First-principles data

We ran B3LYP-D4/C-PCM with no outer waters on [SnF4(OH)2]²⁻(aq) (octahedral, S = 0) and found that its shortest bond distance d(Sn–F) is 2.032 angstrom, its max. Sn-F bond distance is 2.039 angstrom, its d_min(Sn–OH) is 2.041 angstrom and its longest Sn–OH bond is 2.046 angstrom.